First-principles data

| formula | space group | functional | volume [Å³ per atom] |
|---|---|---|---|
| Sr$_{2}$Ag$_{3}$ | Cmcm | r²SCAN | 28.9 |
| ZrNb$_{2}$Pd$_{9}$ | I4/mmm | r²SCAN | 15.5 |
| BaZn2O3 | Cmc21 | GGA-PBEsol | 14.7 |
| Ge$_{2}$WO$_{5}$ | P2$_{1}$/c | r²SCAN | 16.8 |
| Sm$_{3}$CuGeS$_{7}$ | P6$_{3}$ | r2SCANh | 21.2 |
| Ca$_{3}$CrSe$_{5}$ | P6$_{3}$/mcm | r²SCAN | 22.6 |
| Li$_{4}$CaGa$_{2}$ | P4$_{2}$/mnm | r²SCAN | 19.7 |
| TlAgCdTe3 | Cm | r²SCAN | 35.3 |
| delafossite AuAlO$_{2}$ | R$\bar{3}$m | r²SCAN | 11.1 |
| BaZn$_{2}$BeO$_{4}$ | I$\bar{4}$2m | r²SCAN | 12.1 |
| FeNi5 | Cmmm | r²SCAN | 10.7 |
| D03 Fe$_{3}$Ni | - | r²SCAN | 11.6 |